Simulation summary

We ran r2SCAN+rVV10 on tetrakis(ethylmethylamido)hafnium adsorbed on a full inhibitor layer of bis(dimethylamino)dimethylsilane (bound by SiMe2(NMe2)2 + H* → SiC4H12N* + C2H7N; 1.7 per nm²), less one molecule per cell, on amorphous HfO2 with 6.7 OH per nm² (1.19 nm² cell) (remark: crowded by its periodic images; one patch of a glass that a learned potential made) and found that its closest approach of the molecule's N to any surface H atom is 1.74 Å, its Δz of the precursor's Hf from the undisturbed layer's top heavy atom, positive above it is -1.1 Å and its net Bader charge of the adsorbed molecule is 0.08 e.
When tris(dimethylamino)silane adsorbed on amorphous Si3N4 with 4.3 NH2 and 4.3 NH per nm² (1.16 nm² cell) is calculated with r2SCAN+rVV10 (remark: one patch of a glass that a learned potential made; the reference surface relaxed to a lower form; the slab has a lower form), the closest approach of the molecule's N to any surface H atom is 2.37 Å and the net Bader charge of the adsorbed molecule is -0.01 e.
When (dimethylamino)trimethylsilane adsorbed on Cu2O(100) with 5.6 bridging OH per nm² (a model of copper's native oxide) (1.43 nm² cell) is calculated with r2SCAN+rVV10, the closest approach of the molecule's N to any surface H atom is 1.70 Å and the net Bader charge of the adsorbed molecule is 0.04 e.
When aniline adsorbed on methylated amorphous SiO<sub>2</sub> with 2.8 Si-CH<sub>3</sub>/nm² and 1.4 OH/nm² (model of SiOCH) (1.45 nm² cell) is calculated with r2SCAN+rVV10 (remark: one patch of a glass that a learned potential made; the slab may have a lower form), the closest approach of the molecule's N to any surface H atom is 1.87 Å, the closest approach of the molecule's H to any surface O atom is 2.24 Å and the net Bader charge of the adsorbed molecule is 0.06 e.
We ran r2SCAN+rVV10 on (diethylamino)trimethylsilane adsorbed on amorphous Al<sub>2</sub>O<sub>3</sub> with 7.2 OH per 100 Å² of surface (1.11 nm² cell) (remark: one patch of a glass that a learned potential made; the slab has a lower form) and found that its closest approach of the molecule's N to any surface H atom is 1.67 Å, its relative lengthening of the molecule's most elongated Si-N bond upon adsorption is 3 % and its net Bader charge of the adsorbed molecule is 0.07 e.
When (dimethylamino)trimethylsilane adsorbed on native cobalt oxide, modelled as wurtzite CoO(0001) with 5.7 bridging OH/nm² (1.40 nm² cell) is calculated with r2SCAN+rVV10, the closest approach of the molecule's N to any surface H atom is 1.92 Å and the net Bader charge of the adsorbed molecule is 0.02 e.